Simulation summary

Pb3Sn2SSe4 (R3m, no. 160), (11-20) surface plane, t_film = 8.5 Å by PBEsol => electron affinity 3.7 eV